When Ti2CaBaO6 (#123) (33% unlike-species pairs, P4/mmm ordering) is calculated with PET-OMAD-S (machine-learned potential), the average volume per atom is 11.9 A^3/atom.

When ordered Mg0.75Hg0.25F2 (#47) is calculated with DFT-PBEsol, the average volume per atom is 12.6 A^3/atom.